- β-gallium(III) oxide, Hg_{Ga} defect, charge 0, spin 1/2, on the Ga site with 6 O at a mean 2.00 Å, about C1 symmetry, nucleus: Ga with 6 O at 1.92 to 2.10 Å, 3.19 Å from the atom with the most spin: r²SCAN on HSE06 geometries C_Q(⁶⁹Ga) 13.6 MHz, integrated spin magnetization in the atom's Voronoi volume -0.003 electrons
- wurtzite gallium(III) nitride, Pd_{Ga} defect, charge +1, spin 1, about C3v symmetry, nucleus: Ga with 4 N at 1.94 to 1.99 Å, 5.14 Å from the atom with the most spin: r²SCAN on HSE06 geometries C_Q(⁶⁹Ga) 9.61 MHz, integrated spin magnetization in the atom's Voronoi volume -0.001 electrons